formula  system  method  work function [eV]
VHf3NbC5  (010) film, about 9 Å thick (on the ordered crystal's own axes), with W for the outermost Nb  HSE06 hybrid DFT  3.64